Compound	Symmetry	Method	Calculated bandgap [eV]
W2MoTe6	Cmcm	HSE06	1.14